Computed values

Calculations on substitutional lead (Pb(Si)) in c-Si (charge state 0, 1×10²⁰ defects per cm³) with PBEsol (partly with r2SCAN force constants) + T-matrix and Boltzmann transport (remark: the same calculation in r2SCAN missed its lab check) yield an average phonon-defect scattering rate at 1 THz of 2.8 ns⁻¹, an average phonon-defect scattering rate at 1.5 THz of 100 ns⁻¹, an average phonon-defect scattering rate at 2 THz of 290 ns⁻¹, an average phonon-defect scattering rate at 3 THz of 39 ns⁻¹, an average phonon-defect scattering rate at 4 THz of 60 ns⁻¹ and an average phonon-defect scattering rate at 6 THz of 76 ns⁻¹.
Calculations on carbon on the oxygen site (C(O)) in sapphire (Al₂O₃) (q = +4, C relaxed into a vacancy–C_i-like complex, phonon–electron scattering omitted, n_def = 1 × 10^20 cm^-3) with HSE06 (partly with r2SCAN force constants) + T-matrix and Boltzmann transport (remark: the same calculation in r2SCAN missed its lab check on dopants that give free carriers; the defect's scattering is probably a little low) yield an average phonon-defect scattering rate at 2 THz of 3.4 ns⁻¹, an average phonon-defect scattering rate at 3 THz of 23 ns⁻¹, an average phonon-defect scattering rate at 4 THz of 120 ns⁻¹, an average phonon-defect scattering rate at 6 THz of 370 ns⁻¹, an average phonon-defect scattering rate at 8 THz of 320 ns⁻¹ and an average phonon-defect scattering rate at 12 THz of 300 ns⁻¹.
Calculations on In on B's site in cubic BAs (F-43m) (neutral, 1e20 defects/cm³) with r2SCAN + T-matrix and Boltzmann transport (remark: this method missed its lab check) yield an average phonon-defect scattering rate at 1.5 THz of 1.0 ns⁻¹, an average phonon-defect scattering rate at 2 THz of 6.2 ns⁻¹, an average phonon-defect scattering rate at 3 THz of 300 ns⁻¹, an average phonon-defect scattering rate at 4 THz of 63 ns⁻¹, an average phonon-defect scattering rate at 6 THz of 67 ns⁻¹ and an average phonon-defect scattering rate at 8 THz of 49 ns⁻¹.
Calculations on interstitial iron (Feᵢ) in β-Si₃N₄ (P6₃/m, No. 176) (charge state +1, 3 unpaired electrons, free-carrier scattering neglected, defect concentration 1 × 10²⁰ cm⁻³) with r2SCAN + T-matrix and Boltzmann transport (remark: this method missed its lab check on dopants that give free carriers; the defect's scattering is probably a little low; leaves out scattering by the defect's spin or reorientation; this method makes the pure crystal's conductivity far too high) yield an average phonon-defect scattering rate at 2 THz of 0.91 ns⁻¹, an average phonon-defect scattering rate at 3 THz of 9.9 ns⁻¹, an average phonon-defect scattering rate at 4 THz of 290 ns⁻¹, an average phonon-defect scattering rate at 6 THz of 8.3 ns⁻¹, an average phonon-defect scattering rate at 8 THz of 14 ns⁻¹ and an average phonon-defect scattering rate at 12 THz of 28 ns⁻¹.
Calculations on aluminum on the carbon site (Al(C)) in 4H-SiC (P6₃mc, No. 186) (4H phase, 1×10²⁰ cm⁻³ defects on C h sites, charge state -1, without free-carrier scattering) with r2SCAN + T-matrix and Boltzmann transport (remark: this method missed its lab check on dopants that give free carriers; the defect's scattering is probably a little low) yield an average phonon-defect scattering rate at 2 THz of 0.30 ns⁻¹, an average phonon-defect scattering rate at 3 THz of 1.8 ns⁻¹, an average phonon-defect scattering rate at 4 THz of 7.7 ns⁻¹, an average phonon-defect scattering rate at 6 THz of 300 ns⁻¹, an average phonon-defect scattering rate at 8 THz of 180 ns⁻¹ and an average phonon-defect scattering rate at 12 THz of 130 ns⁻¹.
With PBEsol (partly with r2SCAN force constants) + T-matrix and Boltzmann transport, we obtain for interstitial copper (Cuᵢ) in cubic AlP (q = +1, n_def = 1 × 10²⁰ cm⁻³, no scattering by free carriers) (remark: the same calculation in r2SCAN missed its lab check on dopants that give free carriers; the defect's scattering is probably a little low) an average phonon-defect scattering rate at 1 THz of 0.34 ns⁻¹, an average phonon-defect scattering rate at 1.5 THz of 3.4 ns⁻¹, an average phonon-defect scattering rate at 2 THz of 46 ns⁻¹, an average phonon-defect scattering rate at 3 THz of 78 ns⁻¹, an average phonon-defect scattering rate at 4 THz of 80 ns⁻¹ and an average phonon-defect scattering rate at 6 THz of 79 ns⁻¹.
Calculations on manganese on the gallium site (Mn(Ga)) in wurtzite GaN (P6₃mc, No. 186) (charge state 0, 4 unpaired spins, defect concentration 1e20 cm⁻³) with r2SCAN + T-matrix and Boltzmann transport (remark: this method missed its lab check; leaves out scattering by the defect's spin or reorientation) yield an average phonon-defect scattering rate at 1 THz of 0.23 ns⁻¹, an average phonon-defect scattering rate at 1.5 THz of 1.2 ns⁻¹, an average phonon-defect scattering rate at 2 THz of 4.3 ns⁻¹, an average phonon-defect scattering rate at 3 THz of 27 ns⁻¹, an average phonon-defect scattering rate at 4 THz of 55 ns⁻¹ and an average phonon-defect scattering rate at 6 THz of 26 ns⁻¹.
With PBEsol (partly with r2SCAN force constants) + T-matrix and Boltzmann transport, we obtain for Cr on Ga's site in beta-Ga2O3 (C2/m) (octahedral Ga site, neutral, 3 unpaired electrons, 1e20 defects/cm³) (remark: the same calculation in r2SCAN missed its lab check; leaves out scattering by the defect's spin or reorientation) an average phonon-defect scattering rate at 1.5 THz of 0.20 ns⁻¹, an average phonon-defect scattering rate at 2 THz of 0.87 ns⁻¹, an average phonon-defect scattering rate at 3 THz of 3.5 ns⁻¹, an average phonon-defect scattering rate at 4 THz of 18 ns⁻¹ and an average phonon-defect scattering rate at 6 THz of 35 ns⁻¹.
With PBEsol (partly with r2SCAN force constants) + T-matrix and Boltzmann transport, we obtain for hydrogen on the oxygen site (H(O)) in monoclinic HfO₂ (P2₁/c, No. 14) (three-coordinate oxygen site, charge state +1, defect density 1 × 10^20 cm^-3, without electron-phonon scattering) (remark: the same calculation in r2SCAN missed its lab check on dopants that give free carriers; the defect's scattering is probably a little low; the host's anharmonic force constants fit less well than usual) an average phonon-defect scattering rate at 1.5 THz of 1.2 ns⁻¹, an average phonon-defect scattering rate at 2 THz of 4.3 ns⁻¹, an average phonon-defect scattering rate at 3 THz of 18 ns⁻¹, an average phonon-defect scattering rate at 4 THz of 26 ns⁻¹, an average phonon-defect scattering rate at 6 THz of 44 ns⁻¹ and an average phonon-defect scattering rate at 8 THz of 59 ns⁻¹.
With r2SCAN + T-matrix and Boltzmann transport, we obtain for selenium on the germanium site (Se(Ge)) in zincblende Ge₀.₅Si₀.₅ (ordered cell, defect charge +2, defect density 1e20 cm⁻³, scattering by free carriers not included) (remark: this method missed its lab check on dopants that give free carriers; the real, disordered material conducts heat much less well) an average phonon-defect scattering rate at 0.5 THz of 0.0042 ns⁻¹, an average phonon-defect scattering rate at 1 THz of 0.070 ns⁻¹, an average phonon-defect scattering rate at 1.5 THz of 0.38 ns⁻¹, an average phonon-defect scattering rate at 2 THz of 1.4 ns⁻¹, an average phonon-defect scattering rate at 3 THz of 14 ns⁻¹ and an average phonon-defect scattering rate at 4 THz of 12 ns⁻¹.
With HSE06 (partly with r2SCAN force constants) + T-matrix and Boltzmann transport, we obtain for silicon on the boron site (Si(B)) in cubic BN (q = +1, n_def = 1 × 10²⁰ cm⁻³, no scattering by free carriers) (remark: the same calculation in r2SCAN missed its lab check on dopants that give free carriers; the defect's scattering is probably a little low) an average phonon-defect scattering rate at 3 THz of 0.060 ns⁻¹, an average phonon-defect scattering rate at 4 THz of 0.20 ns⁻¹, an average phonon-defect scattering rate at 6 THz of 1.3 ns⁻¹, an average phonon-defect scattering rate at 8 THz of 6.4 ns⁻¹, an average phonon-defect scattering rate at 12 THz of 140 ns⁻¹ and an average phonon-defect scattering rate at 16 THz of 96 ns⁻¹.
Calculations on substitutional selenium (Se(Ge)) in diamond-cubic Ge (Fd3̄m, No. 227) (charge state 0, 1×10²⁰ defects per cm³) with r2SCAN + T-matrix and Boltzmann transport (remark: this method missed its lab check; rough, as its electronic state depends on the k-points; sensitive to a small gap between the defect's levels) yield an average phonon-defect scattering rate at 0.5 THz of 0.11 ns⁻¹, an average phonon-defect scattering rate at 1 THz of 2.1 ns⁻¹, an average phonon-defect scattering rate at 1.5 THz of 19 ns⁻¹, an average phonon-defect scattering rate at 2 THz of 69 ns⁻¹, an average phonon-defect scattering rate at 3 THz of 36 ns⁻¹ and an average phonon-defect scattering rate at 4 THz of 30 ns⁻¹.
With PBEsol (partly with r2SCAN force constants) + T-matrix and Boltzmann transport, we obtain for Sn on C's site in C (Fd-3m) (neutral, 1e20 defects/cm³) (remark: the same calculation in r2SCAN missed its lab check; from a small supercell, whose images affect the defect strongly) an average phonon-defect scattering rate at 4 THz of 10 ns⁻¹, an average phonon-defect scattering rate at 6 THz of 860 ns⁻¹, an average phonon-defect scattering rate at 8 THz of 170 ns⁻¹, an average phonon-defect scattering rate at 12 THz of 68 ns⁻¹, an average phonon-defect scattering rate at 16 THz of 120 ns⁻¹ and an average phonon-defect scattering rate at 24 THz of 110 ns⁻¹.
Calculations on lithium on the tin site (Li(Sn)) in rutile SnO₂ (q = -3, n_def = 1 × 10²⁰ cm⁻³, no scattering by free carriers) with PBEsol (partly with r2SCAN force constants) + T-matrix and Boltzmann transport (remark: the same calculation in r2SCAN missed its lab check on dopants that give free carriers; the defect's scattering is probably a little low) yield an average phonon-defect scattering rate at 1.5 THz of 3.6 ns⁻¹, an average phonon-defect scattering rate at 2 THz of 12 ns⁻¹, an average phonon-defect scattering rate at 3 THz of 78 ns⁻¹, an average phonon-defect scattering rate at 4 THz of 100 ns⁻¹, an average phonon-defect scattering rate at 6 THz of 150 ns⁻¹ and an average phonon-defect scattering rate at 8 THz of 120 ns⁻¹.
With HSE06 (partly with r2SCAN force constants) + T-matrix and Boltzmann transport, we obtain for C on P's site in zinc-blende BP (F-43m) (charge -1, no free-carrier scattering, 1e20 defects/cm³) (remark: the same calculation in r2SCAN missed its lab check on dopants that give free carriers; from a small supercell, whose images affect the defect strongly) an average phonon-defect scattering rate at 1.5 THz of 0.012 ns⁻¹, an average phonon-defect scattering rate at 2 THz of 0.039 ns⁻¹, an average phonon-defect scattering rate at 3 THz of 0.19 ns⁻¹, an average phonon-defect scattering rate at 4 THz of 0.59 ns⁻¹, an average phonon-defect scattering rate at 6 THz of 3.8 ns⁻¹ and an average phonon-defect scattering rate at 8 THz of 21 ns⁻¹.
With PBEsol (partly with r2SCAN force constants) + T-matrix and Boltzmann transport, we obtain for interstitial copper (Cuᵢ) in wurtzite ZnO (P6₃mc, No. 186) (q = +1, n_def = 1 × 10²⁰ cm⁻³, no scattering by free carriers) (remark: the same calculation in r2SCAN missed its lab check on dopants that give free carriers; the defect's scattering is probably a little low; the longest shear waves are probably too slow) an average phonon-defect scattering rate at 0.5 THz of 0.050 ns⁻¹ and an average phonon-defect scattering rate at 1 THz of 1.1 ns⁻¹.
Calculations on magnesium on the gallium site (Mg(Ga)) in zincblende GaAs (q = -1, n_def = 1 × 10²⁰ cm⁻³, no scattering by free carriers) with r2SCAN + T-matrix and Boltzmann transport (remark: this method missed its lab check on dopants that give free carriers; the defect's scattering is probably a little low) yield an average phonon-defect scattering rate at 0.5 THz of 0.023 ns⁻¹, an average phonon-defect scattering rate at 1 THz of 0.44 ns⁻¹, an average phonon-defect scattering rate at 1.5 THz of 3.8 ns⁻¹, an average phonon-defect scattering rate at 2 THz of 23 ns⁻¹, an average phonon-defect scattering rate at 3 THz of 19 ns⁻¹ and an average phonon-defect scattering rate at 4 THz of 5.7 ns⁻¹.
Calculations on interstitial lithium (Liᵢ) in MgO (Fm3̄m, No. 225) (q = +1, n_def = 1 × 10²⁰ cm⁻³, no scattering by free carriers) with r2SCAN + T-matrix and Boltzmann transport (remark: this method missed its lab check on dopants that give free carriers; the defect's scattering is probably a little low) yield an average phonon-defect scattering rate at 2 THz of 2.8 ns⁻¹, an average phonon-defect scattering rate at 3 THz of 16 ns⁻¹, an average phonon-defect scattering rate at 4 THz of 50 ns⁻¹, an average phonon-defect scattering rate at 6 THz of 110 ns⁻¹, an average phonon-defect scattering rate at 8 THz of 140 ns⁻¹ and an average phonon-defect scattering rate at 12 THz of 190 ns⁻¹.
Calculations on interstitial boron (Bᵢ) in wurtzite AlN (P6₃mc, No. 186) (q = +3, n_def = 1 × 10²⁰ cm⁻³, no scattering by free carriers) with PBEsol (partly with r2SCAN force constants) + T-matrix and Boltzmann transport (remark: the same calculation in r2SCAN missed its lab check on dopants that give free carriers; the defect's scattering is probably a little low; from a small supercell, whose images affect the defect strongly) yield an average phonon-defect scattering rate at 2 THz of 0.96 ns⁻¹, an average phonon-defect scattering rate at 3 THz of 6.9 ns⁻¹, an average phonon-defect scattering rate at 4 THz of 44 ns⁻¹, an average phonon-defect scattering rate at 6 THz of 170 ns⁻¹, an average phonon-defect scattering rate at 8 THz of 190 ns⁻¹ and an average phonon-defect scattering rate at 12 THz of 200 ns⁻¹.
Calculations on fluorine on the arsenic site (F(As)) in zincblende InAs (charge state +2, off-center F, free-carrier scattering neglected, defect concentration 1×10²⁰ cm⁻³) with PBEsol (partly with r2SCAN force constants) + T-matrix and Boltzmann transport (remark: the same calculation in r2SCAN missed its lab check on dopants that give free carriers; the defect's scattering is probably a little low; the host's gap nearly or wholly closes in this functional; rough, as a distortion around the defect is nearly unstable) yield an average phonon-defect scattering rate at 0.5 THz of 1.5 ns⁻¹, an average phonon-defect scattering rate at 1 THz of 73 ns⁻¹, an average phonon-defect scattering rate at 1.5 THz of 74 ns⁻¹ and an average phonon-defect scattering rate at 2 THz of 75 ns⁻¹.
Calculations on calcium on the gallium site (Ca(Ga)) in GaInZnO₄ (R3m, No. 160) (ordered cell, defect charge -1, defect density 1e20 cm⁻³, scattering by free carriers not included) with HSE06 (partly with r2SCAN force constants) + T-matrix and Boltzmann transport (remark: the same calculation in r2SCAN missed its lab check on dopants that give free carriers; the defect's scattering is probably a little low; the real, disordered material conducts heat much less well) yield an average phonon-defect scattering rate at 0.5 THz of 0.0082 ns⁻¹, an average phonon-defect scattering rate at 1 THz of 0.12 ns⁻¹, an average phonon-defect scattering rate at 1.5 THz of 0.65 ns⁻¹, an average phonon-defect scattering rate at 2 THz of 3.5 ns⁻¹, an average phonon-defect scattering rate at 3 THz of 41 ns⁻¹ and an average phonon-defect scattering rate at 4 THz of 32 ns⁻¹.
Calculations on silicon on the arsenic site (Si(As)) in zincblende AlAs (F4̄3m, No. 216) (q = -1, n_def = 1 × 10²⁰ cm⁻³, no scattering by free carriers) with r2SCAN + T-matrix and Boltzmann transport (remark: this method missed its lab check on dopants that give free carriers; the defect's scattering is probably a little low) yield an average phonon-defect scattering rate at 0.5 THz of 0.0073 ns⁻¹, an average phonon-defect scattering rate at 1 THz of 0.12 ns⁻¹, an average phonon-defect scattering rate at 1.5 THz of 0.63 ns⁻¹, an average phonon-defect scattering rate at 2 THz of 2.1 ns⁻¹, an average phonon-defect scattering rate at 3 THz of 15 ns⁻¹ and an average phonon-defect scattering rate at 4 THz of 28 ns⁻¹.